Crystal	System	Functional	Remark	Result
prereaction complex for HfCl₄(g) + Si(NH₂)(OSiH₃)₃(g) → Hf(NH₂)Cl₃(g) + SiCl(OSiH₃)₃(g)	singlet; second reactant: a molecular model of an amino group on oxide; surface modeled: silicon oxynitride	PBE0-D3(BJ)//ωB97X-D3(BJ)	not checked against measurements	enthalpy relative to the separated reactants at 298 K -117.3 kJ mol⁻¹
a-InGaZnO₄ cooled at a rate of 270 × 10¹² K/s	O atom (of a hydroxyl; neighbours Zn at 2.04 Å (which has 6 O), Zn at 2.06 Å (4 O), In at 2.24 Å (6 O); H at 0.975 Å; 0.98 Å from the defect) at interstitial H (charge +1; as a hydroxyl; nearest metals Zn at 2.4 Å, Zn at 2.5 Å, Ga at 2.6 Å, In at 2.8 Å and Zn at 2.8 Å)	LAK on r2SCAN geometries	such values missed their lab check; a learned potential made the glass; includes a lasting rearrangement of the glass	C_Q(¹⁷O) -5.99 MHz; EFG asymmetry parameter η 0.34
aluminum nitride	Br-for-N substitution, under the most favourable growth conditions for the dopant, Δμ_Br = -1.67 eV and Δμ_N = -3.26 eV relative to the elemental phases	r2SCAN with HSE06 band edges	not converged with the cell's size; not checked against measurements	charge-state +2 formation energy (EF at the VB maximum) -1.86 eV; formation energy with the Fermi level at midgap 3.74 eV
bare Ru(0001)	inhibitor layer of butylphosphonic acid (bound by BuPO3H2 → PC4H10O3* + ½ H2), 1.57 nm² cell	optB88-vdW//r2SCAN+rVV10	r2SCAN+rVV10 missed its lab check on layers' densities and losses	reaction energy per newly adsorbed molecule as the surface density rises from 3.8 to 4.4 molecules/nm² -2.30 eV; reaction energy per newly adsorbed molecule as the surface density rises from 4.4 to 5.1 molecules/nm² -1.57 eV; reaction energy per newly adsorbed molecule as the surface density rises from 5.1 to 5.7 molecules/nm² -1.11 eV; reaction energy per newly adsorbed molecule as the surface density rises from 5.7 to 6.3 molecules/nm² 3.41 eV